Calculated properties

compound  symmetry  functional  mean atomic volume [Å³ per atom]
LaAuAs  P63/mmc  PBEsol  23
Au2 Bi3 In1 Pd10  Pmmm  PBEsol  17